DFT results

Calculations on monoclinic Ra3Sr3S5O (space group Cm) with DFT-LDA (remark: doubtful: it includes the strain energy of another functional's geometry) yield a heat of formation of -2.20 eV/atom.

With WC, we obtain for TiAuGa (space group F-43m) (on the lattice of HfAuGa) (remark: without LO-TO splitting) a highest Γ-point phonon frequency of 188 cm^-1.

Calculations on hexagonal TiCoSi (space group P63mc) with HSE06 hybrid DFT yield a heat of formation of -0.56 eV/atom.

With mBEEF, we obtain for HfTiB4 (space group Pmmm) a calculated band gap of 0.00 eV.

Calculations on orthorhombic CdZnTe2 (space group Pmc21) (+1.5% shear, axes [100] and [001]) with GGA-PBEsol yield an energy relative to the unstrained structure of 0.321 meV per atom and a shear stress of 0.222 GPa.

Experimentally, In2O3 (Ia-3) at ambient pressure has a band gap of 2.7 eV. Calculations on hexagonal In2O3 (space group P63/mmc) (at a pressure of 6 GPa) with LC-ωPBE+SOC yield a calculated band gap of 7.80 eV.

With r2SCAN meta-GGA, we obtain for Cd2Mg2S3Se (space group Pmm2) (at 3 GPa) a min. optical phonon freq. at Γ (imag. as negative) of 42.88 cm^-1, a relative permittivity εr (electronic contribution, averaged over directions) of 4.700 and a n_avg (long-wavelength limit, mean over directions) of 2.168.

With GGA-PBEsol, we obtain for cubic Pt7Ni (space group Fm-3m) (under biaxial strain of +2% in the (001) plane) a V/N of 14.8 Å³/atom.

Calculations on hexagonal HfCuNiAl (space group P63mc) with r2SCAN meta-GGA yield a V/N of 14.6 Å³/atom.

Calculations on TaRu3 (space group Pm-3m) with GGA-PBEsol yield a heat of formation of -0.18 eV/atom.

With DFT-LDA, we obtain for cubic CuIn2 (space group Fm-3m) a V/N of 19.5 Å³/atom.

Calculations on tetragonal Ti2Si (space group I4/mcm) with SevenNet-l3i5 (machine-learned potential) (remark: without LO-TO splitting) yield a highest Γ-point phonon frequency of 430 cm^-1.

With vdW-DF-cx, we obtain for trigonal HfV3Al2C2 (space group P3m1) a calculated band gap of 0.00 eV.

Calculations on monoclinic Hf2TaNbC4 (space group P2/m) with GGA-PBEsol yield a density of states within about 0.2 eV of the Fermi energy of 0.297 states/eV per atom, a G_Hill of 215.6 GPa, a Young's modulus (Voigt–Reuss–Hill average) of 518.8 GPa, a ν (Hill average) of 0.203, a longitudinal acoustic velocity (polycrystalline average) of 6.885 km s⁻¹ and a vt (polycrystal) of 4.202 km s⁻¹.

Calculations on trigonal WVSe3Te (space group P3m1) (constrained to the WMoSe3Te lattice) with rVV10 yield a magnetic moment per atom of 0.16 μB per atom.

With N12, we obtain for orthorhombic ZnNi2V2O8 (space group Cmce) a V/N of 10.5 Å³/atom.

Calculations on Ga3PN2 (space group Cmc21) (on the lattice of Ga3AsN2) with GGA-PBEsol yield a min. optical phonon freq. at Γ (imag. as negative) of 110.4 cm^-1.

Calculations on trigonal In2GaAsSb2 (space group P3m1) (under biaxial strain of -1.5% in the (0001) plane) with SevenNet-0+D3(BJ) (machine-learned potential) yield an energy relative to the unstrained structure of 2.816 meV per atom and an avg. in-plane stress (+ = tension) of -1.008 GPa.

Calculations on rhombohedral Pt2Au3 (space group R-3m) (under biaxial strain of +2% in the (0001) plane) with GGA-PBEsol (remark: doubtful) yield an energy relative to the unstrained structure of 10.90 meV per atom.

With HSE06+D3(BJ), we obtain for monoclinic Sn2TaSe4Te2 (space group C2/m) (under biaxial strain of +1% in the (001) plane) a density of states within about 0.2 eV of the Fermi energy of 0.205 states/eV per atom, an energy relative to the unstrained structure of 1.121 meV per atom and an avg. in-plane stress (+ = tension) of 0.675 GPa.

Calculations on rhombohedral SnSTe (space group R-3m) with rVV10 yield a V/N of 27.7 Å³/atom.

With BLYP, we obtain for tetragonal MnPtCu2 (space group I4/mmm) a magnetic moment per atom of 1.02 μB per atom.

Calculations on tetragonal HfSn3O8 (space group I-42m) with r²SCAN+rVV10 (remark: doubtful: the cell and its end members may not have kept one structure) yield a formation energy referenced to the P42/nmc phases of HfO2 and SnO2 of -10.06 meV per atom.

Calculations on ZnSc2HfO6 (space group R-3) with TM yield a heat of formation of -3.06 eV/atom.

With r²SCAN+D3(BJ)+SOC, we obtain for wurtz-stannite Ag2CdSiS4 (under biaxial strain of +2.4% in the (010) plane) an energy relative to the unstrained structure of 5.503 meV per atom and an avg. in-plane stress (+ = tension) of 1.741 GPa.

Calculations on cubic Ba2RuAlO6 (space group Fm-3m) with HSE12 (remark: not the ground state; doubtful: the differences between the cells may be largely numerical noise or rounding; without LO-TO splitting) yield a highest Γ-point phonon frequency of 764 cm^-1.

With HISS, we obtain for monoclinic LaSn (space group P21/m) a density of states within about 0.4 eV of the Fermi energy of 0.566 states/eV per atom.

Calculations on Sr2CuPbTe4 (space group P2/m) with GGA-PBEsol (remark: without LO-TO splitting) yield a highest Γ-point phonon frequency of 161 cm^-1.

Calculations on monoclinic Ti2Cr2C3 (space group C2/m) with r2SCAN meta-GGA yield a min. optical phonon freq. at Γ (imag. as negative) of 214.1 cm^-1.

Calculations on CaAuGaAl2 (space group I4mm) with PET-OMat-S (machine-learned potential) yield a heat of formation of -0.57 eV/atom.

With rMS-RPBEl, we obtain for tetragonal CaLaNi (space group I4mm) a density of states within about 0.2 eV of the Fermi energy of 1.089 states/eV per atom.

With GGA-PBEsol, we obtain for rhombohedral LaTeF (space group R-3m) a heat of formation of -2.60 eV/atom.